First-principles data

| formula | symmetry | system | lab value | functional | remark | result |
|---|---|---|---|---|---|---|
| ZrN | P6$_{3}$/mmc, #194 | - | ZrN (Fm-3m): formation enthalpy = -368.4 kJ/mol (298 K) | WC | doubtful: it includes the strain energy of another functional's geometry | ΔE$_{f}$ -1.90 eV atom⁻¹ |
| PdAu(11-20) surface | R-3m, #166 | 9.9 Å thick film | - | EAM (force field) | - | surface formation energy 1.43 J/m2 |
| Ga$_{2}$O$_{3}$ | - | (100)-cut slab, ~12 Å thick, outermost Ga replaced by Al | - | PBEsol+D3(BJ) | - | electron affinity χ 4.25 eV |
| Sn$_{3}$Si | P-4m2, #115 | neutral antisite Si on the Sn sublattice (next to 4 Sn), 32-atom simulation cell, Sn-rich chemical potentials | - | PBE+D3(BJ) | doubtful: it includes the strain energy of another functional's geometry | E$_{form}$ -0.09 eV |